Formula, Theory, Remark, Hirshfeld charge on Co in the product [e]
the gas-phase oxidative addition CoCl2 + N2H4 → Co(NH2)2Cl2, ωB97X-D3(BJ), a ground state's spin is unsure, 0.32